{"compound": "amorphous Ga-Zn oxide (Ga:Zn = 1:5)", "system": "Zn atom (bonded to 4 O; 3.48 Å from the defect) at interstitial H (charge +1; as a hydroxyl; nearest metals Zn at 2.4 Å, Zn at 2.4 Å, Zn at 2.6 Å, Zn at 2.8 Å and Zn at 2.8 Å)", "method": "LAK on r²SCAN geometries", "remark": "such values missed their lab check; a learned potential made the glass; includes a lasting rearrangement of the glass", "C_Q (e²qQ/h) of ⁶⁷Zn [MHz]": 24.0}
{"compound": "amorphous InGaZnO4 (cooled at 270 K/ps)", "system": "Zn atom (bonded to 4 O; 3.12 Å from the defect) at an O vacancy holding two H (charge 0; as two H on metals; the missing O was bonded to 1 In, 1 Ga and 2 Zn; nearest metals Ga at 1.9 Å, Zn at 2.1 Å, Zn at 3.1 Å, In at 3.3 Å and In at 3.4 Å)", "method": "LAK on r²SCAN geometries", "remark": "such values missed their lab check; a learned potential made the glass; includes a lasting rearrangement of the glass", "C_Q (e²qQ/h) of ⁶⁷Zn [MHz]": -27.1}
{"compound": "amorphous In-Ga-Zn oxide (In:Ga:Zn = 5:1:6)", "system": "Zn atom (bonded to 4 O at 1.95 to 2.06 Å), defect-free, quenched sample 3", "method": "LAK on r²SCAN geometries", "remark": "such values missed their lab check; a learned potential made the glass", "C_Q (e²qQ/h) of ⁶⁷Zn [MHz]": -19.2}
{"compound": "non-crystalline In-Zn oxide of metal composition In:Zn = 1:3", "system": "Zn atom (neighbours O at 1.89, 1.90 and 2.33 Å; H at 1.66 Å; nearest metal Zn at 2.60 Å; 1.66 Å from the defect) at an O vacancy holding one H (charge -1; as H on metal; the missing O was bonded to 1 In and 3 Zn; nearest metals Zn at 1.9 Å, Zn at 2.0 Å, Zn at 2.1 Å, In at 2.1 Å and Zn at 3.0 Å)", "method": "LAK on r²SCAN geometries", "remark": "such values missed their lab check; a learned potential made the glass; it may ionize in a larger cell; metals trap two of the electrons, and in HSE06 such forms are almost never as stable as charge +1", "C_Q (e²qQ/h) of ⁶⁷Zn [MHz]": 34.7, "electric-field-gradient (EFG) asymmetry η": 0.61}
{"compound": "amorphous In-Ga-Zn oxide (In:Ga:Zn = 10:1:1)", "system": "Zn atom (bonded to 4 O; 2.31 Å from the defect) at interstitial H (charge -1; as H on metal; nearest metals In at 1.7 Å, In at 2.2 Å, Zn at 2.3 Å, Zn at 3.4 Å and In at 3.5 Å)", "method": "LAK on r²SCAN geometries", "remark": "such values missed their lab check; a learned potential made the glass; usually not the lowest form at this charge; includes a lasting rearrangement of the glass", "C_Q (e²qQ/h) of ⁶⁷Zn [MHz]": 17.6}
{"compound": "amorphous Ga-Zn oxide (Ga:Zn = 1:2)", "system": "Zn atom (bonded to 4 O; 3.08 Å from the defect) at an O vacancy holding two H (charge 0; as two H on metals; the missing O was bonded to 1 Ga and 3 Zn; nearest metals Zn at 1.6 Å, Ga at 1.9 Å, Zn at 1.9 Å, Zn at 3.0 Å and Zn at 3.2 Å)", "method": "HSE06 on r²SCAN geometries", "remark": "such values missed their lab check; a learned potential made the glass", "C_Q (e²qQ/h) of ⁶⁷Zn [MHz]": 37.5}
{"compound": "amorphous In-Ga-Zn oxide (In:Ga:Zn = 4:2:3)", "system": "Zn atom (bonded to 4 O; 3.38 Å from the defect) at interstitial H (charge -1; as a hydroxyl; nearest metals Zn at 2.4 Å, Ga at 2.5 Å, Zn at 3.0 Å, In at 3.2 Å and Ga at 3.3 Å)", "method": "HSE06 on r²SCAN geometries", "remark": "such values missed their lab check; a learned potential made the glass; it may ionize in a larger cell; metals trap two of the electrons, and in HSE06 such forms are almost never as stable as charge +1; includes a lasting rearrangement of the glass", "C_Q (e²qQ/h) of ⁶⁷Zn [MHz]": 15.6}
{"compound": "amorphous In-Ga-Zn-O (In:Ga:Zn = 1:3:6)", "system": "Zn atom (bonded to 5 O; 3.73 Å from the defect) at an O vacancy holding two H (charge 0; as two H on metals; the missing O was bonded to 1 In, 1 Ga and 2 Zn; nearest metals Ga at 1.8 Å, Zn at 1.8 Å, Zn at 2.5 Å, In at 2.9 Å and Zn at 3.5 Å)", "method": "r²SCAN", "remark": "such values missed their lab check; a learned potential made the glass; includes a lasting rearrangement of the glass", "C_Q (e²qQ/h) of ⁶⁷Zn [MHz]": -11.1, "electric-field-gradient (EFG) asymmetry η": 0.76}